{"compound": "KSiBO4", "space_group": "#173", "method": "DFT-HSE06", "calculated min. direct gap [eV]": 7.36, "ρ [g cm⁻³]": 2.88, "energy relative to competing phases [meV/atom]": 33}
{"compound": "EuRh4As3", "space_group": "#123", "method": "DFT-r2SCAN", "elastic shear modulus [GPa]": 45, "tensile modulus [GPa]": 119}
{"compound": "antiperovskite Sm3TlC", "method": "DFT-r2SCAN", "enthalpy of formation [eV atom⁻¹]": -0.50}
{"compound": "Er2Ir5B4", "space_group": "#69", "method": "DFT-PBE", "enthalpy of formation [eV atom⁻¹]": -0.73}
{"compound": "GdNiAu", "space_group": "Imm2", "method": "DFT-PBE", "mean atomic volume [Å^3/atom]": 19.9}
{"compound": "beryllium carbonate (BeCO3)", "space_group": "#20", "method": "r2SCAN0", "calculated band gap Eg [eV]": 10.86}
{"compound": "Na3W2Mo2O13", "space_group": "#139", "method": "DFT-PBEsol", "ρ [g cm⁻³]": 5.48}
{"compound": "AgBr2", "space_group": "P-3m1", "method": "r2SCAN+rVV10", "ρ [g cm⁻³]": 5.73, "energy relative to competing phases [meV/atom]": 44, "atomization energy per atom [eV atom⁻¹]": 2.30, "density of states at the Fermi level [per eV per atom]": 0.80}
{"compound": "SiO2", "space_group": "P3121", "method": "diffusion Monte Carlo on cohesion (with LDA's fixed nodes, against r2SCAN)", "cohesive energy correction ΔE_coh from diffusion quantum Monte Carlo [eV atom⁻¹]": 0.00}
{"compound": "Ag4NiFe3O8", "space_group": "#12", "method": "DFT-r2SCAN", "ρ [g cm⁻³]": 6.73, "energy relative to competing phases [meV/atom]": 9, "atomization energy per atom [eV atom⁻¹]": 4.33, "density of states at the Fermi level [per eV per atom]": 0.12}
{"compound": "Cu2ZnB2S5", "space_group": "#20", "method": "DFT-HSE06", "calculated band gap Eg [eV]": 2.93}
{"compound": "LiBaAs7", "space_group": "#40", "method": "r2SCAN+rVV10", "mean atomic volume [Å^3/atom]": 27.6}